At the B2GP-PLYP-D3(BJ)//ωB97X-D3(BJ) level, the gas-phase dissociative ionization e⁻ + SnHMe3 → SnMe3⁺ + H + 2 e⁻ (remark: not checked against measurements) shows a thermodynamic threshold (T = 0 K) of 9.45 eV.
According to GGA-PBEsol, nickel monoaluminide (NiAl) [Pm-3m] (under equibiaxial tensile strain in the (110) plane, relaxed along the normal) has an average biaxial true stress at 12% equibiaxial strain of 19.3 GPa, an average biaxial true stress at 13% equibiaxial strain of 19.0 GPa and an average biaxial true stress at 14% equibiaxial strain of 18.2 GPa.